{"compound": "Cr₆N", "space_group": "P-31m, trigonal", "method": "PBEsol+DMFT", "largest local d moment surviving at long times in the paramagnet [μ_B]": 0.373, "largest instantaneous d-shell moment m_inst [μ_B]": 2.067, "effective mass enhancement": 1.452}
{"compound": "Cu₅Mg₅SrBa", "space_group": "Pmmm, orthorhombic", "method": "PET-OMat-S (machine-learned potential)", "bulk modulus K [GPa]": 42}
{"compound": "CdHg2S2Se", "space_group": "R3m", "system": "-2.25% biaxial strain in the (0001) plane", "method": "PET-OMAD-S (machine-learned potential)", "E_strain [meV per atom]": 7.284, "⟨σ∥⟩ (tension positive) [GPa]": -2.010}
{"compound": "In₇P₂AsSb₄", "space_group": "R3m, rhombohedral", "method": "MS1", "remark": "doubtful: it includes the strain energy of another functional's geometry", "formation energy per atom [eV/atom]": -0.1}
{"compound": "AlIn₅P₄Sb₂", "space_group": "Cm, monoclinic", "method": "DFT (PBEsol)", "formation energy per atom [eV/atom]": -0.1}
{"compound": "GaRh₅P", "space_group": "P4/mmm, tetragonal", "method": "r2SCAN meta-GGA", "bulk modulus K [GPa]": 237}
{"compound": "AlBiO₃", "space_group": "R-3c, rhombohedral", "method": "DFT (PBEsol)", "atomic volume [Å^3/atom]": 11}
{"compound": "aluminium tetraoxycarbide", "space_group": "Cmc2₁, orthorhombic", "system": "uniaxial ε_[100] = +1%, ε⊥ = 0", "method": "r2SCAN meta-GGA", "photon energy at which the absorption coefficient reaches 10 μm⁻¹ [eV]": 5.609, "optical reflectivity at a wavelength of 589 nm [%]": 8.394, "refractive index at 589 nm": 1.816, "extinction coefficient κ (λ = 589 nm)": 0.000, "refractive index at 193 nm": 2.268, "extinction coefficient κ (λ = 193 nm)": 0.418, "lab value": "unstrained Al4CO4 (orthorhombic): refractive index = 1.985 (at 589 nm, least principal value)"}
{"compound": "Zn₂Rh₃Sb", "space_group": "P-3m1, trigonal", "method": "mBEEF", "remark": "doubtful: it includes the strain energy of another functional's geometry", "formation energy per atom [eV/atom]": -0.5}
{"compound": "Ni₂Cu₂LiLa", "space_group": "P-3m1, trigonal", "system": "+1% (10-10) biaxial strain", "method": "r2SCAN meta-GGA", "atomic volume [Å^3/atom]": 16}
{"compound": "Ru₂TaZrBa₄O₁₂", "space_group": "R-3m, rhombohedral", "system": "+1% (0001) biaxial strain", "method": "MACE-MPA-0 (machine-learned potential)", "atomic volume [Å^3/atom]": 15}
{"compound": "In₅N₂Sb₃", "space_group": "Imm2, orthorhombic", "system": "lattice parameters set to In₅N₂As₃ values", "method": "vdW-DF-cx", "density of electronic states g(E) within roughly 0.2 eV on either side of the Fermi level [states/eV per atom]": 0.110}